crystal; case; theory; remark; oxygen-17 quadrupolar coupling C_Q [MHz]; EFG asymmetry parameter η
InGaZnO4 in the amorphous phase; "O atom (bonded to 1 In and 2 Ga; 3.76 Å from the defect) at an O vacancy holding one H (charge -1; as H on metal; the missing O was bonded to 3 In and 1 Zn; nearest metals Zn at 1.6 Å, In at 1.9 Å, In at 2.4 Å, In at 2.4 Å and Ga at 3.5 Å)"; r2SCAN meta-GGA; "such values missed their lab check; a learned potential made the glass; metals trap two of the electrons, and in HSE06 such forms are almost never as stable as charge +1"; 3.89; 0.47